DFT results

r2SCAN meta-GGA gives Lu2S3 (Pnma) a nearest neighbours (Lu–S) of 2.68 Å.
r2SCAN+rVV10 gives MgSn3Se4 (R-3m) a nearest neighbours (Mg–Se) of 2.80 Å and a nearest neighbours (Sn–Se) of 2.97 Å.